LDA gives the (001) face of monoclinic NiPdSi2 (P21/m, No. 11) (slab thickness = 5.8 Å) a work function of 4.66 eV.
PBEsol gives the (10-10) face of trigonal NiMn2O3 (P-3m1, No. 164) (slab thickness = 5.3 Å) a work function of 4.58 eV.
PBE predicts that the (11-20) face of anti-CdI2-type Ti2O (slab thickness = 4.5 Å) has a work function of 3.29 eV.
LDA predicts that a slab cut parallel to the (001) plane of ZnLi (thickness ~7 Å, Mg replacing the outermost Li atoms) has a work function of 3.66 eV.
vdW-DF-cx gives the (001) face of tetragonal Ta2HfC3 (I4/mmm, No. 139) (slab thickness = 6.7 Å) a work function of 3.66 eV.
optB88-vdW gives the (110) face of tetragonal Al2RhCo (P4/mmm, No. 123) (slab thickness = 10.4 Å) (remark: doubtful) a work function of 4.84 eV.
PBEsol predicts that the (110) surface of MnFe2Ni3 (Pmmm) (4.0 Å film) has a work function of 4.78 eV.
r2SCAN gives the (100) face of orthorhombic MoW2Si6 (Fmmm, No. 69) (slab thickness = 6.8 Å) a work function of 4.26 eV.
LDA predicts that a two-dimensional crystal of monoclinic SnZrSe4 (P2/m, No. 10) (2-layer) has a work function of 6.02 eV.
LDA predicts that a two-dimensional crystal of monoclinic NbFeSe4 (Cm, No. 8) (2-layer) (remark: doubtful) has a work function of 5.00 eV.
PBEsol predicts that the (11-20) face of rhombohedral NiTiSi4 (R-3m, No. 166) (slab thickness = 9.1 Å) has a work function of 4.68 eV.
r2SCAN predicts that the (100) face of monoclinic Mo2WTa2 (C2/m, No. 12) (slab thickness = 13.0 Å) has a work function of 3.96 eV.